DFT results

Formula & Symmetry & System & Functional & Remark & Result \\
\hline
cubic Ge & Fd-3m & Cl_i at the core of the undissociated screw dislocation, Burgers vector 1/2⟨110⟩, line along ⟨110⟩, core structure: glide set, reconstructed with a double period, one defect per 16.1 Å of line & HSE06 on r²SCAN geometries & not checked against measurements; an electronic state is unsure & most stable charge state at the dislocation core with the Fermi level 48% of the way up the gap 1 e; equilibrium charge state q in the bulk for E_F = E_VBM + 48% of E_g 1 e \\
CH3C(CH2)CH3 adsorbed on Ni(111) & - & - & optB88-vdW//rev-vdW-DF2 & the same calculation in rev-vdW-DF2 missed its lab check & E_ad (negative = bound) -1.06 eV; formation energy ΔE_f with respect to gaseous CH4 and H2 2.21 eV \\
beta-Ga2O3 & C2/m & Pb-on-Ga substitution, Ga site type: 6 × O at mean 2.00 Å, spin polarization 0 μB at q = +1 and 1 μB at q = 0 & DD-r²SCAN & one charge is never the lowest (negative U); the host also self-traps holes; such barriers missed their lab check, and real ones can be far lower & ΔE_b for hole capture, q = 0 (classical, from potential energy curves along the configuration coordinate) 1.71 eV \\
polar orthorhombic (Pca21) HfO2 with Ce on 12.5% of the cation sites & - & ε = 0% (biaxial), (111) film, Hf28Ce4O64 SQS supercell, uniform P reversal, oxygen moving across the cation planes via a Pbcm structure & LDA & the same calculation in r2SCAN+rVV10 missed its lab check; real films switch at far lower fields & forward intrinsic coercive field (maximum-slope estimate from the switching path) 17.9 MV/cm; E_c,int from the path's maximum slope, backward direction 17.8 MV/cm \\
Cl on O's site in amorphous In-Ga-Zn oxide (In:Ga:Zn = 1:4:1) & - & mean over sites & HSE06 & a learned potential made the glass; not checked against measurements; the sites that gave a value needn't be typical & O vacancy filling energy relative to ½Cl2 (q = 0 empty, q = +1 filled, E_F at the CBM, negative if exothermic) -1.52 eV; O vacancy filling energy relative to ½Cl2 (q = +2 empty, q = +1 filled, E_F at the CBM, negative if exothermic) -2.05 eV \\
wurtzite AlN & P6_3mc & B–N complex (B_Al–N_i), charge +3, Cs symmetry, local vibrational mode: the highest of 5, shared by the defect's N and B & RPBE at r²SCAN's lattice & the structure may be metastable in r2SCAN & ν_harm 1328 1/cm \\
[Au(SO4)(H2O)]⁻ = [Au(SO4)(OH)]²⁻ + H⁺ (aqueous) & - & ligand, in any protonation state: sulfate & LC-ωPBE-D3(BJ)/SMD//B3LYP-D4 with no outer waters and a literature proton hydration energy & the same calculation in ωB97M-V/SMD missed its lab check; the method's mean absolute error on like measurements is 4.1 log units & acid dissociation exponent at 25 °C 6.6 \\
tellurium-doped BAs (F-43m) with a dopant concentration of 5.7×10²⁰ atoms/cm³ (1.56% of the arsenic replaced) & - & neutral dopants arranged periodically, fixed undoped r2SCAN cell, without spin-orbit interaction & LAK on r²SCAN geometries & not checked against measurements & rms electron–defect scattering matrix element of the dopant multiplied by supercell volume Ω, for q = 0.66 Å⁻¹ at 0.01 eV from the conduction band edge 40 eV Å³ \\
BP (F-43m) with a substitutional silicon concentration of 2.7×10²¹ cm⁻³ (6.25% of the boron sublattice) & - & neutral dopants arranged periodically, fixed undoped r2SCAN cell, without spin-orbit interaction & HSE06 on r²SCAN geometries & this method missed its lab check; the Fermi level is uncertain & E_F − E_VBM 2.271 eV \\
BP (F-43m) with a substitutional sulfur concentration of 1.3×10²¹ cm⁻³ (3.12% of the phosphorus sublattice) & - & neutral dopants arranged periodically, fixed undoped r2SCAN cell, without spin-orbit interaction & TASK on r²SCAN geometries & not checked against measurements & rms electron–defect scattering matrix element of the dopant multiplied by supercell volume Ω, for q = 0.69 Å⁻¹ at 0.04 eV from the conduction band edge 11 eV Å³ \\
a 3-atom Pd cluster on bare Si(100), with buckled dimers (p(2×2)) & - & lowest form found, unreacted with the surface & r²SCAN+rVV10 & this method missed its lab check; rests on an intact structure that is metastable against reacting with the surface; the flat form isn't level & per-atom atomisation energy of the adsorbed cluster into gas-phase atoms, leaving the clean slab 4.44 eV \\
amorphous In-Ga-Zn oxide (In:Ga:Zn = 4:2:3) & - & O atom (bonded to 1 In, 1 Ga and 2 Zn; 3.18 Å from the defect) at an O vacancy holding one H (charge -1; as H on metal; the missing O was bonded to 1 In, 1 Ga and 2 Zn; nearest metals Ga at 1.7 Å, Zn at 1.9 Å, Zn at 1.9 Å, In at 2.6 Å and Ga at 3.2 Å) & r²SCAN & not checked against measurements; a learned potential made the glass; metals trap two of the electrons, and in HSE06 such forms are almost never as stable as charge +1; without the cell's charged background, about 0.2 eV higher per unit of positive charge; with the core hole its sign may differ & initial-state O 1s core-level binding energy shift relative to the O average in the defect-free film -0.16 eV; initial-state chemical shift of the O 1s XPS binding energy from the same atom's defect-free value -0.05 eV \\
interstitial H near the h-BN/monolayer WSe2 interface & - & 3.3 Å into the h-BN from interface 2, bonded to 1 N at charge +1, bonded to 2 B at charge -1 & r²SCAN+rVV10 & one site in one model; includes a wider rearrangement of the stack; not converged with the cell's size; the same calculation in HSE06 missed its lab check & defect level (+1/-1) above the valence band edge of monolayer WSe2 1.18 eV \\
a-In-Zn-O (cation ratio In:Zn = 2:1) & - & O atom (bonded to 2 In and 2 Zn; 3.82 Å from the defect) at interstitial H (charge -1; as a hydroxyl; nearest metals Zn at 2.3 Å, In at 2.5 Å, In at 2.7 Å, In at 2.8 Å and In at 2.9 Å) & LAK on r²SCAN geometries & such values missed their lab check; a learned potential made the glass; it may ionize in a larger cell; metals trap two of the electrons, and in HSE06 such forms are almost never as stable as charge +1 & oxygen-17 quadrupolar coupling C_Q -2.33 MHz \\
3.7 S/nm² adsorbed on the initially bare 4H-SiC (11-20) surface & - & surface unit cell of 1.07 nm² & HSE06//r²SCAN+rVV10 & r2SCAN+rVV10 missed its lab check on level shifts & shift of the vacuum level from the unmodified surface, relative to the potential deep in the slab 0.01 eV \\
reaction SiH3N(CH3)2* → N(CH3)2* + SiH3* on Ru/Si-terminated CsCl-type RuSi(110) precovered with 14.4 Si per nm² & - & 0.97 nm² surface supercell & harmonic transition-state theory on RPBE//rev-vdW-DF2 & the reactant is unbound in this method, so this means little & log10 k_fwd (s⁻¹) at 200 °C 5.2; log10 k_fwd (s⁻¹) at 300 °C 6.3; log10 k_fwd (s⁻¹) at 400 °C 7.2 \\